DFT results

Zr2SbO2 (space group I4/mmm) was studied in the Boltzmann equation for a metal (r2SCAN, scaled by Ziman's formula, with PBEsol's spin-orbit correction), where its ρph(77 K) from Ziman's formula (r2SCAN, with any SOC correction) equals 5.39 μΩ-cm.